formula & space group & method & volume per atom [Å³/atom] \\
\hline
trigonal NiSnTeO$_{6}$ & No. 163 & r²SCAN+U & 11.5 \\
tetragonal Ba$_{2}$Zn$_{4}$Sn$_{3}$Bi & No. 115 & DFT (r2SCAN) & 26.4 \\
Ru2AlSn & P4/mmm & DFT (r2SCAN) & 14.8 \\
Tl2NbI4Br2 & C2/m & r²SCAN+rVV10 & 35.3 \\